Simulation summary

formula; system; method; remark; result
fluorine substituting for oxygen in amorphous indium gallium zinc oxide (In:Ga:Zn = 1:3:6); mean over 3 sites with 3 Zn around the defect's anion, Fermi level at the conduction band minimum, against ½F2 and ½O2; HSE; "a learned potential made the glass; not checked against measurements"; formation energy (charge +1) -0.59 eV
bare TiN(100); ordered monolayer of the phosphonic acid C8H19O3P (R-PO(OH)2 → RPO3H* + ½ H2, R = octyl); rev-vdW-DF2; this kind of calculation missed its lab check; packing density with the lowest energy per molecule (out of 3.2, 3.74 and 4.48) 4.48 molecules/nm²
gas-phase dissociation GeH(OMe)3 → GeH(OMe)2 + OCH3; -; r2SCAN-D4//ωB97X-D3(BJ); not checked against measurements; bond dissociation energy at 0 K 3.57 eV
the gas-phase dissociation InHI → InH + I; -; B2GP-PLYP-D3(BJ)//ωB97X-D3(BJ); not checked against measurements; bond dissociation energy at 0 K 1.65 eV
isolated system of one neutral platinum atom and one neutral mercury atom; state: lowest found, energy reference: free atoms; scalar-relativistic MP2; not checked against measurements; "interaction energy (0.45 Å apart) 8157.6 eV; interaction energy (0.9 Å apart) 581.6 eV; interaction energy (1 Å apart) 363.2 eV; interaction energy (1.1 Å apart) 233.3 eV"
MgF2(110); ligand transfer F* + Hacac → acac* + HF, which hands acac to a top Mg atom (originally bonded to 5 F), surface unit cell of 1.58 nm²; r2SCAN+rVV10; the product has a lower form; length of the new O-Mg bond in the product 1.91 Å
amorphous 2:1:1 indium-gallium-zinc oxide; "In atom (bonded to 6 O; 3.97 Å from the defect) at interstitial H (charge +1; as a hydroxyl; nearest metals In at 2.6 Å, Ga at 2.6 Å, In at 2.6 Å, Ga at 2.6 Å and In at 2.9 Å)"; LAK on r2SCAN geometries; "such values missed their lab check, which had only other elements; a learned potential made the glass; includes a lasting rearrangement of the glass"; quadrupole coupling C_Q of ¹¹⁵In -206 MHz
amorphous 1:1:2 indium-gallium-zinc oxide; "O atom (neighbours Zn at 1.99 Å (which has 4 O), In at 2.07 Å (4 O), In at 2.17 Å (6 O); 2.83 Å from the defect) at an O vacancy (charge +1; the missing O was bonded to 2 In and 1 Ga; nearest metals In at 2.1 Å, Ga at 2.5 Å, In at 2.6 Å, Zn at 3.1 Å and In at 4.0 Å)"; LAK on r2SCAN geometries; "not checked against measurements; a learned potential made the glass; this form is never the stable one in HSE06"; "isotropic ¹⁷O hyperfine coupling -49.0 MHz; principal ¹⁷O hyperfine value (smallest in size) -37.6 MHz; principal ¹⁷O hyperfine value (middle in size) -38.2 MHz; principal ¹⁷O hyperfine value (largest in size) -71.2 MHz"